{"formula": "SnNbS₂", "sg": "P6₃/mmc, hexagonal", "xc": "DFT (r2SCAN)", "percent a-axis strain at 1% volumetric strain": 0.33, "percent c-axis strain at 1% volumetric strain": 0.34}
{"formula": "MnPtF₆", "sg": "R3̄, rhombohedral", "xc": "r2SCAN+U", "percent a-axis strain at 1% volumetric strain": 0.55, "percent c-axis strain at 1% volumetric strain": -0.11}
{"formula": "delafossite copper(I) aluminate", "sg": "R3̄m, rhombohedral", "xc": "DFT (r2SCAN)", "percent a-axis strain at 1% volumetric strain": 0.41, "percent c-axis strain at 1% volumetric strain": 0.18}
{"formula": "YFeF₅", "sg": "C2/c, monoclinic", "xc": "r2SCAN+U", "percent a-axis strain at 1% volumetric strain": 0.31, "per cent change in b-axis length for a unit-cell volume change of 1 per cent": 0.40, "percent c-axis strain at 1% volumetric strain": 0.34}
{"formula": "Sb₈Te₉", "sg": "R3̄m, rhombohedral", "xc": "r2SCAN+rVV10", "percent a-axis strain at 1% volumetric strain": 0.15, "percent c-axis strain at 1% volumetric strain": 0.70}
{"formula": "Ti5B6", "sg": "Cmmm", "xc": "DFT (r2SCAN)", "percent a-axis strain at 1% volumetric strain": 0.30, "per cent change in b-axis length for a unit-cell volume change of 1 per cent": 0.34, "percent c-axis strain at 1% volumetric strain": 0.36}
{"formula": "MnAlSi", "sg": "I4mm, tetragonal", "xc": "DFT (r2SCAN)", "percent a-axis strain at 1% volumetric strain": 0.32, "percent c-axis strain at 1% volumetric strain": 0.36}
{"formula": "Ba₃PtAl₁₀O₂₀", "sg": "C2/m, monoclinic", "xc": "DFT (r2SCAN)", "percent a-axis strain at 1% volumetric strain": 0.42, "per cent change in b-axis length for a unit-cell volume change of 1 per cent": 0.31, "percent c-axis strain at 1% volumetric strain": 0.29}
{"formula": "Y₅Ni₂Bi", "sg": "I4/mcm, tetragonal", "xc": "DFT (r2SCAN)", "percent a-axis strain at 1% volumetric strain": 0.28, "percent c-axis strain at 1% volumetric strain": 0.43}
{"formula": "Li6CuB4O10", "sg": "P-1", "xc": "DFT (r2SCAN)", "percent a-axis strain at 1% volumetric strain": 0.60, "per cent change in b-axis length for a unit-cell volume change of 1 per cent": 0.32, "percent c-axis strain at 1% volumetric strain": 0.13}
{"formula": "Dy₂O₂Te (dysprosium oxide telluride)", "sg": "I4/mmm, tetragonal", "xc": "DFT (r2SCAN)", "percent a-axis strain at 1% volumetric strain": 0.27, "percent c-axis strain at 1% volumetric strain": 0.46}
{"formula": "Mg₃Au", "sg": "P6₃/mmc, hexagonal", "xc": "DFT (r2SCAN)", "percent a-axis strain at 1% volumetric strain": 0.33, "percent c-axis strain at 1% volumetric strain": 0.33}
{"formula": "Ag2CuAsS4", "sg": "I-4", "xc": "DFT (r2SCAN)", "percent a-axis strain at 1% volumetric strain": 0.26, "percent c-axis strain at 1% volumetric strain": 0.48}
{"formula": "ordered Cd₀.₅Zn₀.₅Se", "sg": "I4̄2d, tetragonal", "xc": "r2SCAN+rVV10", "percent a-axis strain at 1% volumetric strain": 0.32, "percent c-axis strain at 1% volumetric strain": 0.37}
{"formula": "V4AlC3 MAX phase", "sg": "P63/mmc", "xc": "DFT (r2SCAN)", "percent a-axis strain at 1% volumetric strain": 0.31, "percent c-axis strain at 1% volumetric strain": 0.37}
{"formula": "BaBi2O4", "sg": "C2/m", "xc": "r2SCAN+rVV10", "percent a-axis strain at 1% volumetric strain": 0.30, "per cent change in b-axis length for a unit-cell volume change of 1 per cent": 0.08, "percent c-axis strain at 1% volumetric strain": 0.64}